Computed values

compound & symmetry & case & experiment & functional & remark & result \\
\hline
stannite copper zinc germanium sulfide & - & - & density = 4.354 g/cm³ (stannite, 300 K, X-ray), a = 5.342, c = 10.513 Å (stannite, 300 K) & GGA-PBEsol & - & crystallographic density D$_{x}$ 4.492 g/cc; average nearest-neighbour interatomic distance 2.266 Å; lattice constant a 5.256 Å; lattice constant c 10.53 Å; average distance from the Ge site to its 4 nearest neighbors 2.265 Å \\
copper dialuminide (CuAl$_{2}$) & #63 & - & - & GGA-PBEsol & - & DOS near E$_{F}$ (about ±0.2 eV) 0.342 states/eV per atom; intraband plasma frequency ω$_{p}$ (isotropic average) 9.856 eV; ⟨ρλ⟩ (orientational average) 6.249 10⁻¹⁶ Ω m² \\
Li4CaMgSi2 & R3m & - & - & GGA-PBEsol & - & average volume per atom 18.3 Å^3/atom \\
spherocobaltite (cobalt carbonate) & - & uniaxial strain ∥ [0001]: +1.5% & - & PBE+U & - & magnetic moment 0.00 μ_B/atom \\
Sb$_{2}$AlP$_{2}$As & #8 & cell parameters taken from Sb$_{2}$GaP$_{2}$As & - & PBE+D3(BJ) & doubtful: the gap is so narrow that the bands may be inverted & harmonic mean of the directional hole effective masses 0.398 m₀ \\
titanium aluminide (TiAl) & #187 & - & TiAl (P4/mmm): density = 3.91 g/cm³ & GGA-PBE & - & lattice constant a 2.879 Å; lattice constant c 4.645 Å; crystallographic density D$_{x}$ 3.727 g/cc; average nearest-neighbour interatomic distance 2.856 Å; distance from aluminum to the closest atom in its first coordination shell 2.856 Å; longest Al–X distance (X = first-shell neighbor) 2.879 Å \\
AuCr$_{2}$MnO$_{4}$ & #12 & - & - & GGA-PBE & - & largest on-site spin moment 3.323 Bohr magnetons \\
CsInSn$_{2}$O$_{6}$ & #123 & - & - & GGA-PBE & - & formation energy per atom -1.27 eV per atom \\
ordered In$_{0.5}$Al$_{1.5}$O$_{3}$ & #8 & - & - & TPSS & - & harmonic mean of the directional hole effective masses 2.946 m₀ \\
PdCuSnBi & #25 & - & - & GGA-PBE & - & DOS near E$_{F}$ (about ±0.2 eV) 0.472 states/eV per atom \\
Y$_{2}$GaP$_{3}$ & #187 & - & - & GGA-PBEsol & - & crystallographic density D$_{x}$ 4.565 g/cc; average nearest-neighbour interatomic distance 2.719 Å; lattice constant a 3.827 Å; lattice constant c 9.766 Å; average distance from the Ga site to its 6 nearest neighbors 2.653 Å \\
ordered Zr$_{0.8}$Ti$_{0.2}$N & #12 & under biaxial strain of -1.5% in the (001) plane & - & GGA-PBE & - & DOS near E$_{F}$ (about ±0.2 eV) 0.369 states/eV per atom; E$_{strained}$ − E$_{unstrained}$ 8.727 meV per atom; mean in-plane normal stress in the tension-positive convention -8.161 GPa \\
WMoSe3S & P3m1 & - & - & HSE06+D3(BJ)-ATM & - & calculated E$_{g}$ (direct) 1.468 eV \\
zinc silicate phase II & - & uniaxial strain ∥ [001]: +3.6% & - & GGA-PBEsol & - & strain averaged over the two transverse directions -1.524 % \\
SnTe$_{5}$ & - & nanosheet & - & r²SCAN & doubtful: it includes the strain energy of another functional's geometry & formation energy per atom 0.14 eV per atom \\
Fe$_{2}$PdNiB$_{2}$ & #8 & - & - & PET-OMat-S (machine-learned potential) & without LO-TO splitting & maximum zone-center phonon frequency (no LO-TO splitting) 519 cm^-1 \\
Ag$_{4}$Bi & #68 & - & - & TPSS & - & DOS near E$_{F}$ (about ±0.2 eV) 0.323 states/eV per atom \\
Hf$_{5}$VC$_{4}$ & #164 & - & - & r²SCAN & doubtful: the k-mesh, or the interpolation on it, may be too coarse & DOS near E$_{F}$ (about ±0.2 eV) 0.314 states/eV per atom \\
BaPbZr$_{2}$O$_{6}$ & #6 & - & - & MACE-MPA-0 (machine-learned potential) & - & average volume per atom 15.4 Å^3/atom \\
cesium dihydrogen arsenate (CsH$_{2}$AsO$_{4}$) & #11 & uniaxial strain ∥ [100]: -0.5% & - & GGA-PBE & doubtful & harmonic mean of the directional hole effective masses 5.835 m₀ \\
HfPtSi & #216 & - & - & PW91 & - & electron band mass 1.06 m₀ \\
CsAlBrF$_{2}$ & #44 & - & - & PBEsol+D3(BJ) & doubtful: it includes the strain energy of another functional's geometry & formation energy per atom -2.46 eV per atom \\
RhCu3Al8 & C2 & - & - & MACE-MPA-0 (machine-learned potential) & - & lowest optical-branch frequency at the BZ center (negative for an imaginary mode) 91.88 cm^-1 \\
ordered Si$_{0.5}$Ge$_{0.125}$Sn$_{0.375}$ & #35 & under biaxial strain of +0.8% in the (001) plane & - & vdW-DF-C09 & - & DOS near E$_{F}$ (about ±0.2 eV) 0.028 states/eV per atom \\